Simulation summary

Si, Zn_{Si}-Zn_{Si} complex, charge 0, spin 1, about D3d symmetry, nucleus: Si with 4 Si at 2.36 Å, 2.36 Å from the atom with the most spin, mean of 6 alike by PBEsol on HSE06 geometries (remark: the ground state is unsure; probably depends on the cell's size) => net spin on the atom (in its Voronoi cell) 0.011 electrons